Within r2SCAN meta-GGA, an O atom (bonded to 1 In, 1 Ga and 2 Zn at 1.88 to 2.23 Å) in amorphous InGaZnO4 generated with a cooling rate of 3 K/ps (defect-free, quenched sample 1) (remark: such values missed their lab check; a learned potential made the glass) is found to have a ¹⁷O quadrupolar coupling constant C_Q of -2.29 MHz and an electric-field-gradient (EFG) asymmetry η of 0.40.